{"formula": "HfSiO4", "sg": "I41/amd", "case": "La on Hf's site next to P on Si's site, in its lowest form at each charge", "xc": "DFT-HSE06", "remark": "the supercell may bias an open shell's anisotropy; not checked against measurements", "(+1/0) charge transition level above the VBM at -1.5% hydrostatic volume change [eV]": 0.114, "(+1/0) charge transition level above the VBM at +1.5% hydrostatic volume change [eV]": 0.068, "defect level E(+1/0) − E_v, (001) biaxial strain of -2% [eV]": 0.210, "defect level E(+1/0) − E_v, (001) biaxial strain of +2% [eV]": 0.008, "Fermi level above E_V at which the stable charge state changes between +1 and 0, for the lowest-energy defect orientation at -1% strain under uniaxial stress along [100] [eV]": 0.137, "Fermi level above E_V at which the stable charge state changes between +1 and 0, for the lowest-energy defect orientation at +1% strain under uniaxial stress along [100] [eV]": 0.083}